{"compound": "transition state of the gas-phase protolysis MoH2(EtCp)2 + CH3OH → MoH(CH3O)(EtCp)2 + H2", "system": "along the singlet reaction coordinate", "method": "ωB97X-D3(BJ)", "bond-breaking Mo···H distance [Å]": 2.39, "Mo-H Mayer bond order (breaking bond)": 0.33, "bond-breaking H···O distance [Å]": 1.36, "H-O Mayer bond order (breaking bond)": 0.24, "bond-forming Mo···O distance [Å]": 2.69, "MBO(Mo···O) for the bond being formed": 0.31}
{"compound": "gas-phase protolysis MoHCp(CO)3 + HCOOH → Mo(HCOO)Cp(CO)3 + H2", "method": "ωB97X-D3(BJ)", "Mo–H bond distance (reacting bond, first reactant) [Å]": 1.70, "MBO of the reacting Mo–H bond in reactant 1": 0.72, "Hirshfeld charge of Mo in the first reactant [e]": 0.30, "r(H-O) for the reacting bond of reactant 2 [Å]": 0.97, "Mayer bond order in reactant 2 of the H–O bond involved in the reaction": 0.95}